First-principles data

Ti2Ir5Mn (Amm2) by PET-OMat-S (machine-learned potential) => lowest optical phonon at the zone centre (negative if imaginary) 78.38 cm⁻¹